Calculated properties

PtSiCSn (P3m1, trigonal) by MACE-MPA-0 (machine-learned potential) → lowest zone-center optical phonon frequency (negative if imaginary) 21.04 cm-1
PtCoTi2Zr2 (C2/m, monoclinic), biaxially strained by -2% in the (100) plane by DFT-PBEsol → largest Co–ligand distance in the first coordination shell 2.584 Å, out-of-plane strain ε⊥ for the (100) orientation 2.123 %
ordered Ba0.5Sr0.5Mo0.5W0.5O4 (I-4, tetragonal) by PET-OMAD-S (machine-learned potential) → elastic constant C44 28.21 GPa, VRH Poisson's ratio 0.313, polycrystalline longitudinal sound velocity 4.214 km/s, transverse acoustic velocity vT in polycrystalline form 2.200 km/s, Debye temperature ΘD from the average sound velocity 294.2 K
Ta2NbTiN4 (P3m1), +1% biaxial strain in the (0001) plane by DFT-PBEsol → mean atomic volume 10.3 Å³ per atom
CuCoNb2 (Pm, monoclinic) by PET-OMat-S (machine-learned potential) → mean atomic volume 14.7 Å³ per atom
anhydrous magnesium chloride, atomically thin sheet by DFT-PBEsol → average nearest-neighbour interatomic distance 2.497 Å, distance between the outermost atomic planes 2.750 Å, a-axis length 3.610 Å, mean distance d_avg of the 3 nearest atoms from the Cl site 2.497 Å
WTaTi2N4 (P3m1, trigonal), biaxially strained by -3% in the (0001) plane by MACE-MPA-0 (machine-learned potential) → mean atomic volume 9.6 Å³ per atom
orthorhombic tridymite (SiO2) (C2221), +0.8% uniaxial strain along [100] by DFT-PBEsol → calculated band gap Eg 5.49 eV [expt.: unstrained SiO2 (hexagonal, P3121): band gap = 8.9 eV (direct)]